Simulation summary

Q: What does DD-PBE0 on HSE06 geometries give for F on O's site next to Li on Zn's site in InGaZnO4 (P2/m) (Ga and Zn ordered in rows, charge +1, spin 1/2, on the O site with 3 In and 1 Zn at a mean 2.12 Å, about Cs symmetry, nucleus: Zn with 4 O at 1.93 to 1.98 Å, 2.53 Å from the atom with the most spin)?
A: The ⁶⁷Zn electric quadrupole coupling e²qQ/h is -7.54 MHz and the Voronoi spin population of the atom is 0.009 electrons.

Q: What does DD-PBE0 on HSE06 geometries give for Mg on Zn's site next to a vacancy of Zn in wurtzite ZnO (P63mc) (charge +1, spin 3/2, about Cs symmetry, nucleus: Zn with 4 O at 1.94 to 2.01 Å, 2.01 Å from the atom with the most spin, mean of 2 alike)?
A: The ⁶⁷Zn electric quadrupole coupling e²qQ/h is 17.5 MHz and the Voronoi spin population of the atom is 0.010 electrons.